Mn substituting for Si at the Σ5 (310)[001] symmetric tilt grain boundary in fluorite CoSi2, 1.12 solute atoms per nm²
functional: DFT-r2SCAN
remark: a lower structure may exist
shortest Mn-Co distance: 2.43 Å
shortest Mn-Si distance: 2.45 Å
Bader charge of the Mn solute: 0.76 e
expansion normal to the boundary, relative to the clean one: -0.02 Å
magnetic moment of the Mn solute: 3.65 μB